First-principles data

Formula	Space group	Case	Theory	Remark	ΔEf [eV atom⁻¹]
In4NP2Sb	P3m1	P3m1 order with 10% unlike pairs	HSE	doubtful: it includes the strain energy of another functional's geometry	0.0
beryllium zinc telluride BeZn3Te4	P-4m2	-	MS2	doubtful: it includes the strain energy of another functional's geometry	-0.4
zirconium gallium sulfide Zr4Ga2S	C2/m	-	GGA-PBEsol	-	-0.9
Co2Cu7Sn3 intermetallic	P3m1	-	SevenNet-0 (machine-learned potential)	-	0.1
ZnCu2GeSe4	Ama2	-	PET-MAD-S 1.6 (machine-learned potential)	-	-0.4
Mo2TiSe6	P-31m	-	rev-vdW-DF2	-	-0.7
C28H18N6	P-1	-	r2SCAN+D3(BJ)	-	0.0
CH7P7Se4	Pc	-	r2SCAN+rVV10	doubtful: it includes the strain energy of another functional's geometry	0.1
WMo2O8	P-3m1	-	HSE	doubtful: it includes the strain energy of another functional's geometry	-1.9
RhCo3Al4 intermetallic	P4/mmm	-	GGA-PBEsol	-	-0.7
Al6NP4As	P3m1	-	DFT-LDA	doubtful: it includes the strain energy of another functional's geometry	-0.6
CrFe3 intermetallic	Pmmn	-	MACE-MPA-0 (machine-learned potential)	-	0.1
Lu2Ge2Te7	C2/m	-	r2SCAN-L	doubtful: it includes the strain energy of another functional's geometry	-0.5
barium nickel silicide BaNi2Si	P63/mmc	-	GGA-PBEsol	-	-0.5
actinium ruthenium cobalt oxide AcRuCoO6	P-31m	-	GGA-PBEsol	doubtful	-1.7
CaYPd5AsP	P4mm	-	r2SCAN-L	doubtful: it includes the strain energy of another functional's geometry	-0.8
RuCu	Pm-3m	-	revTPSS	doubtful: it includes the strain energy of another functional's geometry	0.5
strontium tungsten oxide SrW2O6	C2/m	-	DFT-LDA	doubtful: it includes the strain energy of another functional's geometry	-2.7
indium aluminum arsenide InAl2As3	Cm	Cm order	r²SCAN	-	-0.5
indium hafnium lead telluride In4Hf3PbTe4	Pm	-	optB88-vdW	doubtful: it includes the strain energy of another functional's geometry	0.0
AlGa5P4Sb2	Pmm2	-	TM	doubtful: it includes the strain energy of another functional's geometry	-0.2
titanium molybdenum lead carbide TiMoPbC	P63mc	-	rev-vdW-DF2	doubtful: it includes the strain energy of another functional's geometry	-0.2
GaAlPt2NiTi	Pmm2	Pmm2 order with 0% unlike pairs	r²SCAN	-	-0.7
calcium iridium iron phosphide CaIrFeP2	I-4m2	-	GGA-PBEsol	-	-0.9